Simulation summary

| compound | symmetry | functional | transverse speed of sound in a polycrystal [km/s] | elastic Debye temperature [K] |
|---|---|---|---|---|
| monoclinic As₄CaSr₇ | C2/m | DFT-PBEsol | 2.433 | 255.0 |
| monoclinic As₂Ba₂In₂P₂Sr | Cm | DFT-PBEsol | 2.067 | 225.3 |
| tetragonal Al₆Nb₂Ni₃Rh | I4mm | PET-OMat-S (machine-learned potential) | 3.470 | 479.5 |
| tetragonal PdRu₅Si₄Ta₂ | I4/mmm | DFT-PBEsol | 2.903 | 406.9 |
| orthorhombic AsBGaSb | Pmm2 | DFT-PBEsol | 2.998 | 363.3 |
| monoclinic NiP₂ | - | DFT (r2SCAN) | 4.098 | 553.0 |
| NaLi2V3O6 | Cm | DFT-PBEsol | 4.950 | 797.7 |
| cubic BCGa₂Ti₆ | Fm3̄m | PET-MAD-S 1.6 (machine-learned potential) | 3.809 | 515.4 |
| orthorhombic Ag₃AuPd₄Sc₄ | Imm2 | PET-MAD-S 1.6 (machine-learned potential) | 2.122 | 272.2 |
| orthorhombic CGe₃Si₆Sn₂ | Fmm2 | MACE-MPA-0 (machine-learned potential) | 2.216 | 264.4 |
| orthorhombic MoPt₂W | Pmmm | HISS | 3.045 | 410.4 |
| cubic Ce₆Ga₂NO | Fm3̄m | MACE-MPA-0 (machine-learned potential) | 2.076 | 243.8 |
| monoclinic AgBSe₂ | C2/m | DFT-PBEsol | 1.835 | 226.8 |
| orthorhombic BHf | Cmcm | DFT-PBEsol | 3.672 | 516.8 |
| rhombohedral Al₅As₅In₂Sb₂ | R3m | DFT-PBEsol | 2.658 | 297.4 |
| orthorhombic GeSi₄Sn₃ | Cmm2 | DFT-PBEsol | 2.929 | 330.0 |
| monoclinic Ga₂Li₂SSe₃ | C2 | SevenNet-l3i5+D3(BJ) (machine-learned potential) | 2.019 | 240.8 |
| Ni9FeSn2 | Immm | PET-OMat-S (machine-learned potential) | 2.618 | 378.7 |
| orthorhombic InMgRu | Pmmm | HISS | 2.679 | 328.4 |
| Na3La3S3Te2Se | Cm | DFT-PBEsol | 2.067 | 225.5 |
| orthorhombic GeSn | Pmma | DFT-PBEsol | 2.231 | 241.7 |
| orthorhombic NiTaW | Ima2 | HISS | 3.084 | 419.0 |
| Sc3Hf2ZrNi6 | C2/m | DFT-PBEsol | 2.352 | 316.1 |
| monoclinic Cs₂KLa₃Se₅Te | Cm | PET-MAD-S 1.6 (machine-learned potential) | 2.041 | 203.9 |
| BeZnHgTe3 | Cc | DFT-PBEsol | 1.913 | 210.4 |
| BaSrInGaAl2 | Imm2 | PET-OMat-S (machine-learned potential) | 2.017 | 217.1 |
| monoclinic InLi₃Na₂O₄ | C2 | DFT-PBEsol | 2.914 | 419.6 |
| rhombohedral As₄Ga₅P | R3m | DFT-PBEsol | 2.972 | 349.6 |
| trigonal CoIr₅Ni₃ | P31m | PET-OMat-S (machine-learned potential) | 2.879 | 404.8 |
| YMn2Zn | R3m | DFT-PBEsol | 2.711 | 351.8 |
| monoclinic Ba₂Sb₂Se₅ | P2₁/c | DFT-PBEsol | 1.515 | 159.6 |
| rhombohedral AsBa₃H₃Mg₃Sb₂ | R3 | PET-MAD-S 1.6 (machine-learned potential) | 2.298 | 259.4 |